La₂Ir₂Cu (C2/m, monoclinic), neutral missing Cu atom (V(Cu)), 30-atom supercell by HISS → mean density of states in a window of roughly ±0.4 eV centred on E_F 0.423 states/eV per atom
Ga₅P₃As₂(100) surface (Imm2, orthorhombic), 5.9 Å thick layer by HISS → conduction band minimum below the vacuum level 4.7 eV
MgSn₂Sb₂ (Cmc2₁, orthorhombic) by r²SCAN → calculated electronic band gap 0.0 eV
Sr₂UAg₂S₅ (C2/m, monoclinic) by HSE06 → net magnetization 0.2 Bohr magnetons per atom
NbCr2Se6 (C2/m) by r2SCAN+rVV10 → mean density of states in a window of roughly ±0.4 eV centred on E_F 0.367 states/eV per atom, spin polarization near E_F 43.46 %, max. atomic spin moment m_s 2.851 Bohr magnetons
BaAl2Si2 (I4/mmm), (101) surface, 12.0 Å film by SOGGA → vacuum work function 4.2 eV
Ca₂Au₂AsSb(112̄0) surface (P3m1, trigonal), 6.8 Å thick layer by MVS → ionization energy 4.7 eV
BaSrGa₄O₈ (Imm2, orthorhombic), neutral missing O atom (V(O)) (site 1 of 3), 28-atom supercell by r²SCAN → average outward breathing displacement of the defect's nearest neighbours -0.224 angstrom, largest atomic shift in the host crystal 0.338 angstrom